r2SCAN meta-GGA predicts that Ge2 Y1 (I4_1/amd, tetragonal) has a calculated density of 5.99 g cm⁻³, an energy above the convex hull of competing phases of 121 meV atom⁻¹, a cohesive energy (E_coh) of 4.53 eV/atom and a N(EF) of 0.34 per eV per atom.
r2SCAN+D4 predicts that Ac1 Sb1 Te4 (P4mm, tetragonal) has a calculated density of 7.18 g cm⁻³, an energy above the convex hull of competing phases of 90 meV atom⁻¹ and a N(EF) of 0.32 per eV per atom.
When Al1 Li3 P2 (orthorhombic CaF2 superstructure, Ibca) is measured, the density is 1.9 g/cm³ (pycnometry). r2SCAN+rVV10 gives Al1 Li3 P2 (P-4m2, tetragonal) a calculated density of 2.00 g cm⁻³ and a cohesive energy (E_coh) of 3.21 eV/atom.
r2SCAN+rVV10 gives CsCl-type LiHg a calculated density of 9.88 g cm⁻³, an energy above the convex hull of competing phases of -41 meV atom⁻¹, a cohesive energy (E_coh) of 1.56 eV/atom and a N(EF) of 0.28 per eV per atom.